DFT results

At the RPBE level, a single Ru adatom on Co(0001) with Pd in a quarter of its top layer (remark: the added element's arrangement is assumed) shows a dTS(ad–Co), shortest, lowest-barrier hop of 2.23 Å, a vertical distance above the clean surface's outermost atom at the saddle of the minimum-barrier hop of 1.60 Å, a QTAIM (Bader) charge at the saddle point of the lowest-barrier hop of 0.04 e and a magnitude of the adatom's Hirshfeld magnetic moment (spin only) at the easiest hop's transition state of 2.38 Bohr magnetons.